Calculated properties

compound; symmetry; method; remark; lowest optical phonon at the zone centre (negative if imaginary) [cm⁻¹]
Zr6VGa2; P-62m; DFT (r2SCAN); doubtful: it relaxed to a cell whose proportions differ from the given one's by over 8%; 86.81
HgBiAs; P3m1; PET-OMat-S (machine-learned potential); doubtful: it relaxed to a cell whose proportions differ from the given one's by over 8%; 49.03
YPdAs2; P4/nmm; MACE-MPA-0 (machine-learned potential); -; -96.68
PtPd2Ag6; C2/m; EAM (force field); -; 62.55
Cd3Hg2SeTe4; R3m; Stillinger-Weber (force field); -; 25.97
HfZrSn; Pnma; MACE-MPA-0 (machine-learned potential); -; 45.57
Pt5NiCu4; P4/mmm; MACE-MPA-0 (machine-learned potential); -; 41.70
TiIrO4; Pmn21; MACE-MPA-0 (machine-learned potential); -; -136.9
LaPdNiGe2; P4/nmm; DFT (PBEsol); -; 82.09
Fe7Co2; P-3m1; PET-OMat-S (machine-learned potential); -; 141.8
SrLa2Ag; P4mm; PET-OMAD-S (machine-learned potential); doubtful: it relaxed to a cell whose proportions differ from the given one's by over 8%; 22.52
TiRhGe; P63/mmc; DFT (PBEsol); -; 102.9
Fe2Ni5; C2/c; MACE-MPA-0 (machine-learned potential); -; 133.7
Mg3AuAg2; P4/mmm; EAM (force field); -; 79.30
Zr3NbC2N2; R-3m; DFT (PBEsol); -; 132.4
Sc4InGaN2; P-6m2; DFT (PBEsol); -; 71.58
SrCuMnGe2; I-4m2; DFT (PBEsol); -; 82.67
Ir5Rh4Co; P4/mmm; DFT (r2SCAN); doubtful; 58.97
Zn5S2SeTe2; Cm; PET-MAD-S 1.6 (machine-learned potential); -; 54.95
MgGa2Te4; I-42m; DFT (PBEsol); -; 53.17
BaIrPtO6; P312; SevenNet-0 (machine-learned potential); -; 83.38
RuNi2Cu2; R-3m; SevenNet-0 (machine-learned potential); -; 60.66
Co2PtPd; P4/mmm; EAM (force field); -; 57.71
MgYRh4Sb2; R-3m; DFT (PBEsol); -; 62.16
Ag2Cr2TiSe6; P-31m; DFT (PBEsol); -; 18.41
Pd2AuSn4; C2/m; PET-OMat-S (machine-learned potential); -; 40.08
V4AlC2P; P-6m2; SevenNet-l3i5 (machine-learned potential); -; 90.00
ZrTa2Fe3; P4/mmm; EAM (force field); -; 81.50
CaRhSiN; P4/nmm; MACE-MPA-0 (machine-learned potential); -; 60.45
YNi4GaAl2; R-3m; SevenNet-l3i5 (machine-learned potential); -; 96.78
HfCoPt2; I4/mmm; DFT (PBEsol); -; 108.1
Mn2TiSe4; Cm; PET-OMat-S (machine-learned potential); -; 82.60